Computed values

compound & symmetry & system & theory & result \\
\hline
HfN$_{6}$NbTi$_{4}$ & Pm, no. 6 & neutral vacancy on the N sublattice (next to 1 Nb and 5 Ti), 24-atom cell & HISS & density of states N(E) averaged over approximately E$_{F}$ ± 0.4 eV 0.319 states/eV per atom \\
Al$_{2}$Pt$_{4}$Ru & I4mm, no. 107 & - & HISS & density of states N(E) averaged over approximately E$_{F}$ ± 0.4 eV 0.465 states/eV per atom \\
Ag$_{2}$CaSi$_{2}$ & I4/mmm, no. 139 & neutral O interstitial defect, 25-atom cell & TASK & density of states N(E) averaged over approximately E$_{F}$ ± 0.4 eV 0.264 states/eV per atom \\
V$_{2}$GaC & P6$_{3}$/mmc & iron incorporated on the vanadium sublattice (Fe$_\text{V}$), x_Fe = 25% & HSE06 & density of states N(E) averaged over approximately E$_{F}$ ± 0.4 eV 0.281 states/eV per atom; spin polarisation near the Fermi level -16.12 %; net magnetic moment of the simulation cell (spin only) 1.47 Bohr magnetons; largest local spin magnetic moment μ$_{spin}$ 2.640 Bohr magnetons \\
C$_{3}$Ru$_{2}$Ti$_{5}$ & R-3m, no. 166 & - & SOGGA & density of states N(E) averaged over approximately E$_{F}$ ± 0.4 eV 0.556 states/eV per atom \\
CaMg4Ge3 & P4/mmm & - & PBEsol & density of states N(E) averaged over approximately E$_{F}$ ± 0.4 eV 0.223 states/eV per atom \\
Al$_{2}$Cu$_{9}$Ge & P4/mmm, no. 123 & neutral O interstitial defect, 48-atom cell & r2SCAN & density of states N(E) averaged over approximately E$_{F}$ ± 0.4 eV 0.277 states/eV per atom \\
CuGe$_{4}$Ni$_{3}$Y$_{2}$ & P-4m2, no. 115 & neutral vacancy on the Ge sublattice (site 1 of 3), 30-atom cell & HSE06 & density of states N(E) averaged over approximately E$_{F}$ ± 0.4 eV 0.371 states/eV per atom \\